| Compound | Case | Functional | Remark | Result |
|---|---|---|---|---|
| MeOH adsorbed on bare TiN(111), ending in Ti | coverage 1.08 per nm², intact | r2SCAN+rVV10 | this method missed its lab check; the slab's magnetism is unchecked; the slab's magnetism is probably much exaggerated; at best metastable, as a reacted form is lower in r2SCAN+rVV10 | ΔE_ads (negative means binding) -1.05 eV |
| BF3 on mono-Cl-terminated Si(100)-(2×1), both dimer atoms carrying one Cl each | molecularly adsorbed at 0.85 per nm² | rev-vdW-DF2//r2SCAN+rVV10 | not checked against measurements | ΔE_ads (negative means binding) -0.13 eV |
| MgCp2 adsorbed on bare Pt(111) | molecularly adsorbed at 0.94 per nm² | rev-vdW-DF2 | the same calculation in r2SCAN+rVV10 missed its lab check; partly dissociated, with a bond stretched by over 18% | ΔE_ads (negative means binding) -2.24 eV |
| H2O adsorbed on fluorinated bixbyite Y2O3(111), with 3.1 bridging F per nm² | coverage 0.52 per nm², intact | ωB97M-V//r2SCAN+rVV10 | not checked against measurements | ΔE_ads (negative means binding) -1.07 eV |
| AlCl3 adsorbed on low-cristobalite SiO2(101) with a surface Cl density of 4.9 nm⁻² | molecularly adsorbed at 0.61 per nm² | RPA@PBEsol//r2SCAN+rVV10 | not checked against measurements; counts from the monomer, though the vapour can be largely dimers | ΔE_ads (negative means binding) -0.45 eV |
| tBuNH2 adsorbed on fluorinated monoclinic HfO2(-111), with 18.3 F per nm² | molecularly adsorbed at 0.76 per nm² | r2SCAN+rVV10 in VASP | not checked against measurements; the surface is metastable, as it has a lower form; a bond of the surface opens | ΔE_ads (negative means binding) -1.60 eV |
| HCl adsorbed on Ge(100)-(2×1), with one OH and one H on each dimer, and every OH on the same side of the row | coverage 0.78 per nm², intact | r2SCAN+rVV10 | not checked against measurements; at best metastable, as a reacted form is lower in r2SCAN+rVV10 | ΔE_ads (negative means binding) -0.41 eV |
| Si0.5Ge0.5(100)-(2×1) with H-capped dimers (one H per dimer atom) and adsorbed BH3 | molecularly adsorbed at 0.82 per nm² | r2SCAN+rVV10 | not checked against measurements; one random arrangement of the alloy; counts from the monomer, though the vapour can be largely dimers | ΔE_ads (negative means binding) -0.89 eV |
| atomic Cl adsorbed on Al-terminated θ-CuAl2(001) precovered with 4.1 CH3 per nm² | surface cell area 1.46 nm² | rev-vdW-DF2 | this method missed its lab check on clean surfaces; the surface itself rearranges | binding energy to the surface (negative if bound) -3.92 eV; shift in adsorption energy vs. the clean surface (positive if weaker) -0.02 eV |
| CHF3 on amorphous Si3N4 (4.3 NH2 and 4.3 NH per nm²) | molecularly adsorbed at 0.86 per nm² | r2SCAN+rVV10 | not checked against measurements; one small patch, and a learned potential made the glass; the surface is metastable, as it has a lower form | ΔE_ads (negative means binding) -0.57 eV |
| GaEt3 adsorbed on hydroxylated monoclinic ZrO2(-111), with 4.5 bridging OH per nm² | molecularly adsorbed at 0.75 per nm² | HSE06-D3//r2SCAN+rVV10 | not checked against measurements; a bond of the surface opens | ΔE_ads (negative means binding) -1.80 eV |
| adsorbed cyclo-CH2CHCHCH2CHCHCHCH on the (111) surface of copper | - | optB88-vdW//rev-vdW-DF2 | the same calculation in rev-vdW-DF2 missed its lab check | binding energy to the surface (negative if bound) -0.77 eV; formation energy (reference species: CH4(g), H2(g)) 8.59 eV |